{"formula": "Hg4S6Si", "sg": "Cc, #9", "xc": "r²SCAN", "electron effective mass along [10−1] [mₑ]": 0.13, "electron effective mass along [101] [mₑ]": 0.16, "me*[010] [mₑ]": 0.16}
{"formula": "CaSe4SnSr2", "sg": "P2/m, #10", "xc": "r2SCAN+rVV10", "average Sr Bader charge [e]": 1.49, "average Ca Bader charge [e]": 1.51, "average Sn Bader charge [e]": 0.96, "average Se Bader charge [e]": -1.36}
{"formula": "MoV2Zn", "sg": "P4/mmm, #123", "xc": "r²SCAN", "intensity reflection coefficient at 450 nm [%]": 55, "intensity reflection coefficient at 550 nm [%]": 62, "intensity reflection coefficient at 633 nm [%]": 62, "intensity reflection coefficient at 650 nm [%]": 62}
{"formula": "NZP-type CdO24P6Zr4", "xc": "r²SCAN", "energy separation ΔE to the next valence band [eV]": 0.04}
{"formula": "strontium hydride fluoride (SrHF)", "sg": "Pnma, #62", "xc": "r2SCAN shifted to the HSE06 gap", "real part of the refractive index for E ∥ a at 589 nm": 1.65, "index of refraction along b at a wavelength of 589 nm": 1.63, "refractive index nc at 589 nm": 1.62}
{"formula": "Cr2Ga6Hf3", "sg": "Pmmn, #59", "xc": "r²SCAN", "bulk modulus B [GPa]": 112}
{"formula": "Pd3Zn7", "sg": "C2/m", "xc": "r²SCAN", "elastic stiffness constant C44 [GPa]": 68.8, "elastic stiffness constant C55 [GPa]": 24.3, "elastic stiffness constant C66 [GPa]": 65.5, "elastic stiffness constant C15 [GPa]": 20.7, "elastic stiffness constant C25 [GPa]": -0.4, "elastic stiffness constant C35 [GPa]": -21.4}
{"formula": "CrMnFe", "sg": "I4mm", "xc": "r²SCAN", "3d-projected electron count per Cr site in the occupied bands": 5.1, "normalized first moment of the occupied Cr 3d projected density of states about EF [eV]": -2.78, "3d-projected electron count per Mn site in the occupied bands": 5.7, "normalized first moment of the occupied Mn 3d projected density of states about EF [eV]": -2.69, "3d-projected electron count per Fe site in the occupied bands": 6.7, "normalized first moment of the occupied Fe 3d projected density of states about EF [eV]": -3.11}
{"formula": "Mn3Si2V3", "sg": "R32, #155", "xc": "r²SCAN", "average V Bader charge [e]": 0.77, "average Mn Bader charge [e]": -0.09, "average Si Bader charge [e]": -1.01}
{"formula": "HoO2ScSe", "sg": "P21/m, #11", "xc": "r²SCAN", "average Ho Bader charge [e]": 2.10, "average Sc Bader charge [e]": 2.03, "average O Bader charge [e]": -1.38, "average Se Bader charge [e]": -1.37}
{"formula": "Br16Ir3Sc12", "sg": "P-1, #2", "xc": "r2SCAN+rVV10", "nearest-neighbour Sc–Br distance [angstrom]": 2.65, "nearest-neighbour Sc–Ir distance [angstrom]": 2.68}
{"formula": "Ba2LaO7Ti2", "sg": "I4/mmm, #139", "xc": "r2SCAN+U", "bulk modulus B [GPa]": 136}
{"formula": "BBiO12S3", "sg": "C2/c, #15", "xc": "r²SCAN", "electron effective mass [mₑ]": 5.00}
{"formula": "Pt6Y5Zr", "sg": "Immm, #71", "xc": "r²SCAN", "E_f [eV per atom]": -1.23}
{"formula": "Mg5ScY6", "sg": "Immm, #71", "xc": "r²SCAN", "N(EF) [per eV per atom]": 1.11}
{"formula": "Rb2KGaAs2", "sg": "Ibam", "xc": "r2SCAN+rVV10", "average Rb Bader charge [e]": 0.73, "average K Bader charge [e]": 0.71, "average Ga Bader charge [e]": 0.59, "average As Bader charge [e]": -1.38}
{"formula": "P2ScTa", "sg": "R3m, #160", "xc": "r²SCAN", "bare plasma frequency ωpl [eV]": 0.58, "Fermi-surface rms average of vF [×10⁵ m/s]": 2.75, "product of resistivity and mean free path [×10⁻¹⁶ Ω m²]": 537, "ħω_p,min [eV]": 0.29, "maximum plasma frequency [eV]": 0.68, "figure of merit ρλ along the optimal transport axis [×10⁻¹⁶ Ω m²]": 408}
{"formula": "CoLaSi3", "sg": "I4mm, #107", "xc": "r²SCAN", "perceptual lightness L*": 79, "a* coordinate in CIELAB color space": 1, "b*": 2, "colour coordinate C* (CIELAB)": 3}
{"formula": "Au4BaMgZn2", "sg": "R-3m, #166", "xc": "r²SCAN", "5p-projected electron count per Ba site in the occupied bands": 6.0, "normalized first moment of the occupied Ba 5p projected density of states about EF [eV]": -13.65, "5d-projected electron count per Au site in the occupied bands": 9.8, "normalized first moment of the occupied Au 5d projected density of states about EF [eV]": -4.74, "3d-projected electron count per Zn site in the occupied bands": 10, "normalized first moment of the occupied Zn 3d projected density of states about EF [eV]": -7.57}
{"formula": "Bi4Ca2PaSc", "sg": "P2/m, #10", "xc": "r2SCAN+rVV10", "electron effective mass me* at 5° to [101] [mₑ]": 0.70, "me*[010] [mₑ]": 0.75, "electron effective mass me* at 6° to [10−1] [mₑ]": 3.1}
{"formula": "Sr2In3Bi3", "sg": "Pmmm", "xc": "r2SCAN+rVV10", "average Sr Bader charge [e]": 1.32, "average In Bader charge [e]": -0.19, "average Bi Bader charge [e]": -0.69}
{"formula": "CrF5Mn", "sg": "C2/c, #15", "xc": "r2SCAN+U shifted to the HSE06 gap", "n(0)": 1.56, "high-frequency dielectric constant ε∞": 2.44, "refractive index at a wavelength of 589 nm": 1.58, "long-wavelength refractive-index anisotropy": 0.099, "birefringence at a wavelength of 589 nm": 0.119, "Abbe no.": 32}
{"formula": "AlO5SrTa", "sg": "C2/c, #15", "xc": "r²SCAN", "effective electron mass at 6° to the c direction [mₑ]": 0.57, "effective mass of electrons at an angle of 6° to the normal of the (100) plane [mₑ]": 5.9, "me*[010] [mₑ]": 6.0}
{"formula": "MgMn2S4", "sg": "I41/amd", "xc": "r²SCAN", "average Mg Bader charge [e]": 1.68, "average Mn Bader charge [e]": 1.36, "average S Bader charge [e]": -1.10}
{"formula": "AlCa2Cu4Si3", "sg": "P-4m2, #115", "xc": "r²SCAN", "unscreened Drude plasma frequency ħω_p [eV]": 5.83, "lowest principal unscreened plasma frequency [eV]": 5.77, "lowest plasmon energy ħω_pl [eV]": 15.15, "plasmonic quality factor −ε1/ε2 at 633 nm": 0.41, "solar absorptance αs (opaque) [%]": 37, "visible transmittance T_vis at a film thickness of 10 nm [%]": 40}
{"formula": "Rh2PtZn4", "sg": "I4/mmm", "xc": "r²SCAN", "mean Bader basin volume V_Bader of Rh [Å³]": 17.8, "mean Bader basin volume V_Bader of Pt [Å³]": 19.6, "mean Bader basin volume V_Bader of Zn [Å³]": 12.3}
{"formula": "Sc4Ir3Al16", "sg": "P4/mmm", "xc": "r²SCAN", "total DOS at the Fermi energy calculated with SOC [per eV per atom]": 0.21, "cohesive energy with SOC [eV per atom]": 4.69}
{"formula": "RhScSi2", "sg": "Pnma, #62", "xc": "r²SCAN", "bare plasma frequency ωpl [eV]": 2.47, "Fermi-surface rms average of vF [×10⁵ m/s]": 4.62, "product of resistivity and mean free path [×10⁻¹⁶ Ω m²]": 39.8, "ħω_p,min [eV]": 1.27, "maximum plasma frequency [eV]": 3.40, "figure of merit ρλ along the optimal transport axis [×10⁻¹⁶ Ω m²]": 23.9}
{"formula": "Au11GaY", "sg": "C2/m, #12", "xc": "r²SCAN", "real part of the dielectric function at 633 nm": -12, "imaginary part of the dielectric function at 633 nm": 13}
{"formula": "CsLaSe4V", "sg": "P21/m, #11", "xc": "r2SCAN+rVV10", "E_f [eV per atom]": -1.54}
{"formula": "CSTi3", "sg": "Cmcm, #63", "xc": "r²SCAN", "elastic stiffness constant C44 [GPa]": 78.5, "elastic stiffness constant C55 [GPa]": 127, "elastic stiffness constant C66 [GPa]": 140}
{"formula": "LaMg2Sc", "sg": "P4/mmm, #123", "xc": "r²SCAN", "La 5d partial density of states at the Fermi level per eV per La atom": 1.53, "La 4f partial density of states at the Fermi level per eV per La atom": 0.14, "Sc 3d partial density of states at the Fermi level per eV per Sc atom": 1.16}